Calculated properties

Crystal; Space group; Case; Functional; Specific surface energy [J/m²]
monoclinic CsSnCl3; P2_1/c; (010) face, top layer SnCl, then Cl, Cl and 2 Cs; r²SCAN+rVV10; 0.25
CuAsSe; Pbcn; (100) face, top layer CuSe, then As; DFT (r2SCAN); 0.35